DFT results

Q: What does rev-vdW-DF2 give for F* on Si-terminated CoSi2(111) (the most weakly bound atom of an adsorbed layer of 4.0 F atoms/nm² (2 per cell), with the others left on the surface, most stable site)?
A: The maximum host-atom displacement induced by all F atoms in the cell is 0.14 Å and the energy needed to deform the host lattice to accommodate all F atoms in the cell is 0.26 eV.

Task: estimate the rev-vdW-DF2 result for atomic H on the Si-terminated tetragonal WSi2(112) surface (the most weakly bound atom of an adsorbed layer of 9.7 H atoms/nm² (8 per cell), with the others left on the surface, most stable site).
Answer: maximum host-atom displacement induced by all H atoms in the cell 0.40 Å and energy needed to deform the host lattice to accommodate all H atoms in the cell 0.33 eV

Q: What does rev-vdW-DF2 give for C at a subsurface interstitial site of Si-terminated TaSi2(10-12) (1.0 C atoms/nm², most stable site 2.15 to 4.3 Å deep)?
A: The maximum host-atom displacement is 0.36 Å and the host-lattice strain energy is 1.73 eV.

Task: estimate the rev-vdW-DF2 result for the TS geometry for migration of atomic boron into the Al3Sc(111) surface terminated by both Al and Sc (1.1 B atoms/nm², between its most stable site up to 2.15 Å deep and that 2.15 to 4.3 Å deep).
Answer: maximum host-atom displacement 0.53 Å and host-lattice strain energy 1.06 eV

Q: What does rev-vdW-DF2 give for an interstitial hydrogen impurity just beneath the (100) face of iridium (1.7 H atoms/nm², most stable site 2.15 to 4.3 Å deep) (remark: the real surface reconstructs, unlike this one)?
A: The maximum host-atom displacement is 0.09 Å and the host-lattice strain energy is 0.14 eV.

Q: What does rev-vdW-DF2 give for an interstitial nitrogen impurity just beneath the (111) face of copper (2.0 N atoms/nm², most stable site up to 2.15 Å deep)?
A: The maximum host-atom displacement is 0.23 Å and the host-lattice strain energy is 0.54 eV.

Q: What does rev-vdW-DF2 give for the transition state for diffusion of N into the stepped Mo(321) surface (1.8 N atoms/nm², between its most stable site on the surface and that up to 2.15 Å deep)?
A: The maximum host-atom displacement is 0.50 Å and the host-lattice strain energy is 1.39 eV.

Q: What does rev-vdW-DF2 give for N* on Si-terminated NiSi2(111) (2.0 N atoms/nm², most stable site)?
A: The maximum host-atom displacement is 0.50 Å and the host-lattice strain energy is 1.04 eV.